Simulation summary

Formula & System & Functional & Remark & Optical effective mass of the holes [m_e] & Unscreened plasma energy [eV] \\
\hline
AlAs (F-43m) with Be on 6.25% of the Al sites (1.4×10²¹ cm⁻³) & periodic array of neutral dopants, at the undoped r2SCAN lattice, no spin-orbit coupling & LAK on r2SCAN geometries & the same calculation in HSE06 missed its lab check & 0.587 & 1.79 \\
2H-WSe2 (P63/mmc) substitutionally doped with vanadium to 6.7×10²⁰ cm⁻³ (4.17% of the tungsten sites) & ordered uncharged dopants in a bulk layered crystal, r2SCAN+rVV10-optimized lattice of the undoped material, spin-orbit effects ignored & r2SCAN on r2SCAN+rVV10 geometries & the same calculation in HSE06 missed its lab check; the sampled k-points may miss some valleys & 0.928 & 0.999 \\
2H-MoTe2 (P63/mmc) substitutionally doped with tantalum to 2.6×10²⁰ cm⁻³ (2% of the molybdenum sites) & ordered uncharged dopants in a bulk layered crystal, r2SCAN+rVV10-optimized lattice of the undoped material, spin-orbit effects ignored & LAK on r2SCAN+rVV10 geometries & the same calculation in HSE06 missed its lab check; the sampled k-points may miss some valleys & 1.21 & 0.544 \\
C-doped AlAs (F-43m, 3.4×10²⁰ cm⁻³, 1.56% of As sites substituted) & periodic dopants in the neutral charge state, lattice vectors of the r2SCAN-relaxed undoped host, spin-orbit effects omitted & r2SCAN & the same calculation in HSE06 missed its lab check & 0.548 & 0.926 \\
Be-doped AlSb (F-43m, 5.4×10²⁰ cm⁻³, 3.12% of Al sites substituted) & neutral dopants in a periodic supercell, lattice constants fixed at the undoped r2SCAN+rVV10 values, without SOC & r2SCAN & the same calculation in HSE06 missed its lab check & 0.418 & 1.33 \\
AlP (F-43m) with Be on 3.12% of the Al sites (7.6×10²⁰ cm⁻³) & periodic array of neutral dopants, at the undoped r2SCAN lattice, no spin-orbit coupling & TASK on r2SCAN geometries & the same calculation in HSE06 missed its lab check & 0.636 & 1.28 \\
F-43m phase of AlSb with Ge-for-Sb substitution at 6.25% of the Sb positions (doping level 1.1×10²¹ cm⁻³) & neutral dopants in a periodic supercell, lattice constants fixed at the undoped r2SCAN+rVV10 values, without SOC & r2SCAN & the same calculation in HSE06 missed its lab check & 0.441 & 1.83 \\
Zn-substituted InAlP2 (P-4m2, 12.5% of the In sublattice, dopant concentration 1.4×10²¹ cm⁻³) & ordered alloy, periodically repeated neutral dopants, lattice constants fixed at the undoped r2SCAN values, no SOC & HSE06 on r2SCAN geometries & this method missed its lab check & 0.657 & 1.69 \\